DFT results

PaYPoO6 (Cmcm) | DFT-r2SCAN | heat of formation -3.02 eV atom⁻¹
Ba2NI (R-3m) | r2SCAN+rVV10 | heat of formation -1.31 eV atom⁻¹
Cd2Pt (P4/mmm) | DFT-r2SCAN | heat of formation -0.37 eV atom⁻¹
SnCuLi (P63/mmc) | DFT-PBEsol | heat of formation -0.23 eV atom⁻¹
Cd2LaNaO4 (P2/m) | DFT-HSE06 | heat of formation -1.84 eV atom⁻¹
Rb2(N3)Br (I4/mmm) | DFT-PBEsol | heat of formation -0.70 eV atom⁻¹
CuSmBaS3 (Cmcm) | DFT-HSE06 | heat of formation -1.92 eV atom⁻¹
Mo2TaBiS6 (C2/m) | optB86b-vdW | heat of formation -0.93 eV atom⁻¹
ZnHgLi (Pnma) | DFT-r2SCAN | heat of formation -0.20 eV atom⁻¹
Li4Si2H (Cmmm) | DFT-r2SCAN | heat of formation -0.31 eV atom⁻¹
BiTeIO6 (P21) | r2SCAN+rVV10 | heat of formation -0.90 eV atom⁻¹
BeH2 (I-42d) | DFT-r2SCAN | heat of formation -0.09 eV atom⁻¹ [measured: BeH2 (phase not stated): formation enthalpy -19.05 kJ/mol, or -0.06581 eV/atom (298 K)]
AgCs2Br4 (I4/mmm) | vdW-DF3-opt2 | heat of formation -1.20 eV atom⁻¹
hexagonal MgCsCl3 (P63/mmc) | DFT-r2SCAN | heat of formation -2.27 eV atom⁻¹
Ti2ZrS6 (C2/m) | r2SCAN+rVV10 | heat of formation -1.59 eV atom⁻¹
SrTeO3 (Pc), ISPIN = 1 | DFT-r2SCAN | heat of formation -2.01 eV atom⁻¹
ThRuBe (P-6m2) | r2SCAN+rVV10 | heat of formation -0.31 eV atom⁻¹
Fe2V (I4/mmm) | DFT-r2SCAN | heat of formation -0.13 eV atom⁻¹
ScAgTe4 (P21/c) | DFT-r2SCAN | heat of formation -0.59 eV atom⁻¹
PaP2S6 (R-3) | DFT-r2SCAN | heat of formation -0.72 eV atom⁻¹
cubic WCdSr2O6 | DFT-r2SCAN | heat of formation -2.56 eV atom⁻¹
Sn(NH3)2Br2 (C2) | r2SCAN+rVV10 | heat of formation -0.55 eV atom⁻¹
CdAgRbAs4 (I-4m2) | r2SCAN+rVV10 | heat of formation -0.12 eV atom⁻¹
HgPb2Br6 (P-1) | rev-vdW-DF2 | heat of formation -0.73 eV atom⁻¹